Calculated properties

Task: estimate the hybrid DFT (HSE06) result for LiAlGe2Si5As2 [C2/m].
Answer: theoretical band gap 0.96 eV

Task: estimate the DFT (r2SCAN) result for Dy6TmS8 [Fm-3m] (remark: 4f levels left out).
Answer: theoretical band gap 0.00 eV